Simulation summary

When SrMg2TeO6 (space group R-3) (at 10 GPa) is calculated with PBEsol, the total (electronic + ionic) dielectric constant is 11.0.
We ran PBEsol on LiAgPb2I6 (space group R3) and found that its total (electronic + ionic) dielectric constant is 18.3.
We ran PBEsol on LiTiPdGa (space group F-43m) and found that its total (electronic + ionic) dielectric constant is 30.7.
When AlInO6W (space group #149) (-1% biaxial strain parallel to (10-10)) is calculated with PBEsol, the total (electronic + ionic) dielectric constant is 26.6.
Experimentally, unstrained Sr2ScSbO6 (tetragonal) has a static permittivity of 12.5 (at 1 MHz). We ran PBEsol on Sr2ScSbO6 (space group I4/m) (+1.6% biaxial strain in the (110) plane, other dimensions held) and found that its total (electronic + ionic) dielectric constant is 26.6.
When BiSb$_3$Si$_2$O$_{10}$ (space group P1) is calculated with PBEsol, the total (electronic + ionic) dielectric constant is 32.3.
When CsBeBr$_3$ (space group Cmc2$_1$) is calculated with PBEsol, the total (electronic + ionic) dielectric constant is 5.9.
We ran r²SCAN on Na$_3$TaSeS$_3$ (space group Cm) and found that its total (electronic + ionic) dielectric constant is 5.8.
When Sr$_2$CN$_2$F$_2$ (space group P-3m1) is calculated with PBEsol, the total (electronic + ionic) dielectric constant is 7.2.
When Ba2AuO2I (space group R-3m) is calculated with r²SCAN, the total (electronic + ionic) dielectric constant is 8.6.
We ran r²SCAN on ordered Mg$_{0.75}$Zn$_{0.25}$S (space group I-42m) (lattice parameters set to Mg$_3$ZnSe$_4$ values) and found that its total (electronic + ionic) dielectric constant is 8.5.
We ran r²SCAN on Zn3TeS2 (space group I212121) (+1% biaxial strain in the (001) plane) and found that its total (electronic + ionic) dielectric constant is 16.8.
When GaAl2N3 (space group Cc) is calculated with PBEsol, the total (electronic + ionic) dielectric constant is 9.1.
When Na2CdGeSe4 (space group I-42m) is calculated with r²SCAN, the total (electronic + ionic) dielectric constant is 15.5.
When Zn$_4$SeS$_3$Cl$_4$ (space group P1) is calculated with r²SCAN, the total (electronic + ionic) dielectric constant is 6.7.
Measurements on unstrained Ba2ScSbO6 (tetragonal) find a static permittivity of 24.3 (at 1 MHz). We ran N12 on double perovskite Ba$_2$ScSbO$_6$ (+2.25% (001) biaxial strain, out-of-plane dimension fixed) and found that its total (electronic + ionic) dielectric constant is 29.6.
Experiment gives unstrained BeO (P63mc) a static permittivity of 6.6. We ran LDA on BeO (space group P4$_2$/mnm) (uniaxial strain ε = +1.5% along [100]) and found that its total (electronic + ionic) dielectric constant is 6.8.
We ran r²SCAN on KCuCl$_2$ (space group R-3m) (under biaxial strain of -1% in the (0001) plane) and found that its total (electronic + ionic) dielectric constant is 3.3.
We ran PBEsol on Lu$_2$AlGaN$_4$ (space group C2/m) (lattice parameters set to Sc$_2$AlGaN$_4$ values) (remark: doubtful) and found that its total (electronic + ionic) dielectric constant is 29.4.
We ran PBEsol on K2ThCu2S4 (space group C2/m) (+1.5% biaxial strain in the (100) plane, other dimensions held) (remark: doubtful) and found that its total (electronic + ionic) dielectric constant is 12.1.
When CsAcS2 (space group R-3m) is calculated with r²SCAN, the total (electronic + ionic) dielectric constant is 11.3.
When Ca$_6$SSe$_5$ (space group C2/m) is calculated with PBEsol, the total (electronic + ionic) dielectric constant is 12.0.
When Li$_3$NbS$_3$Te (space group R3m) is calculated with PBEsol, the total (electronic + ionic) dielectric constant is 4.5.
When NaBaAgSnTeS$_3$ (space group P1) is calculated with r²SCAN, the total (electronic + ionic) dielectric constant is 12.4.
In the lab, unstrained SrHfO3 (Pnma) shows a static permittivity of 19 (approximate value). When SrHfO$_3$ (space group Cmcm) (+2% (001) biaxial strain, out-of-plane dimension fixed) is calculated with r²SCAN, the total (electronic + ionic) dielectric constant is 49.0.
When RbYIn$_2$I$_6$ (space group R3) is calculated with r²SCAN, the total (electronic + ionic) dielectric constant is 11.6.
We ran PBEsol on Zr2Pt2PbSn (space group R3m) (remark: doubtful) and found that its total (electronic + ionic) dielectric constant is 22.1.
We ran PBEsol on LiAg$_3$I$_4$ (space group I-42m) (under biaxial strain of +1% in the (001) plane) and found that its total (electronic + ionic) dielectric constant is 6.4.
We ran r²SCAN on SrZrSi$_2$O$_7$ (space group C2) and found that its total (electronic + ionic) dielectric constant is 11.5.
When Zn$_4$SeS$_3$F$_4$ (space group P1) is calculated with PBEsol, the total (electronic + ionic) dielectric constant is 5.8.
When ZnY2O4 (space group Fd-3m) is calculated with r²SCAN, the total (electronic + ionic) dielectric constant is 16.4.
We ran PBEsol on Li$_2$MgGeSeS$_3$ (space group P1) and found that its total (electronic + ionic) dielectric constant is 7.4.